Simulation summary

Compound	Symmetry	Case	Theory	Remark	Result
AsCuO4Pb	P-1, No. 2	-	r2SCAN+rVV10	-	formation energy -1.26 eV per atom
CIn2OV4	P-3m1, No. 164	-	r2SCAN	-	density of states within about 0.2 eV of the Fermi level 0.675 states/eV per atom
Cd3S2Te4Zn3	Cm, No. 8	+1% isotropic strain within the (001) plane	r2SCAN	-	lowest optical phonon at the zone centre (negative if imaginary) 24.99 cm⁻¹
VW2MoSi8	P4/mmm	-	r2SCAN	-	resistivity from phonons at 300 K (in the basal plane) 20.50 μΩ cm; resistivity from phonons at 300 K (along c) 57.70 μΩ cm; electron-phonon coupling constant λ 0.186; electrons' mean free path at 300 K 14.06 nm
Na2HfF6	P-62m	-	TASK	-	calculated smallest direct gap 9.476 eV
P3SbSn2Zn2	C2, No. 5	-	r2SCAN	-	mean distance from P to its 4 nearest neighbours 2.471 Å; mean distance from Sb to its 4 nearest neighbours 2.689 Å
B2FeIrSr	I-4m2, No. 119	-	PBEsol	-	density of states within about 0.2 eV of the Fermi level 0.689 states/eV per atom; spin polarisation near the Fermi level -38.15 %; shear modulus (Hill average) 55.75 GPa; Young's modulus (Hill average) 139.8 GPa; elastic constant C11 211.6 GPa; elastic constant C12 62.32 GPa
CsSnF2Br	Cm	-1.5% uniaxial strain along [010]	HSE06	-	calculated smallest direct gap 3.793 eV
BaCuFP	P4/nmm, No. 129	constrained to the BaMnPF lattice	r2SCAN	-	lowest optical phonon at the zone centre (negative if imaginary) 62.27 cm⁻¹
AsCaCdH	P6_3mc, No. 186	-	r2SCAN	-	static dielectric constant 15.7
Br6HgRbSc	P312, No. 149	-	r2SCAN	-	mean electron effective mass 0.78 electron masses
CGe4Si	I-4m2, No. 119	under an applied pressure of 3 GPa	SCAN	-	density of states within about 0.2 eV of the Fermi level 0.047 states/eV per atom
Li2Se2SnSrTe2	Fmm2, No. 42	-	PBEsol+SOC	doubtful: it includes the strain energy of another functional's geometry	formation energy -0.98 eV per atom
Ru2Si3	P6_3/mmc, No. 194	-	PBEsol	-	formation energy -0.35 eV per atom
Cu2MoRh4W	Cmmm, No. 65	-	vdW-DF3-opt1	-	density of states within about 0.4 eV of the Fermi level 0.574 states/eV per atom; energy of mixing from WRh2Cu and MoRh2Cu in the I4/mmm structure -0.150 meV/atom
Rh7Ti	Fm-3m, No. 225	+3% isotropic strain within the (001) plane	r2SCAN	without LO-TO splitting	highest zone-center phonon frequency 243 cm⁻¹
CGa3N3Sn	Pm, No. 6	-	PBEsol	doubtful	mean electronic relative permittivity 7.196
O4Sc2Zn	R3m, No. 160	-	HSE06+BSE	-	binding energy of the lowest direct exciton 0.521 eV; energy of the lowest bright exciton 4.340 eV; refractive index at 589 nm with excitons 2.032
Sr6Al4AsP7	P1	-	PBEsol	-	bulk modulus 54 GPa
KLuRuH6	F-43m	-	r2SCAN	-	lowest optical phonon at the zone centre (negative if imaginary) 82.89 cm⁻¹; mean electronic relative permittivity 4.849; long-wavelength refractive index (mean over directions) 2.202; birefringence (extraordinary less ordinary index) 0.000
La2S2Se	Immm, No. 71	-	PBEsol	without LO-TO splitting	highest zone-center phonon frequency 262 cm⁻¹
Ba3Ge2Se8Sr	Pm, No. 6	-	r2SCAN	-	volume 31.0 Å³ per atom
Cd4Te5Zn	R3m, No. 160	-	PBEsol	doubtful	mean electronic relative permittivity 9.144; mean lattice thermal conductivity at 300 K 4.246 W/(m K); lattice thermal conductivity across the c axis at 300 K 4.285 W/(m K); lattice thermal conductivity along the c axis at 300 K 4.168 W/(m K); mean lattice thermal conductivity at 300 K with a single isotope of each element 4.316 W/(m K); long-wavelength refractive index (mean over directions) 3.024
LiS2Y	I4_1/amd, No. 141	+1.6% isotropic strain within the (001) plane	mBEEF	-	calculated smallest direct gap 2.760 eV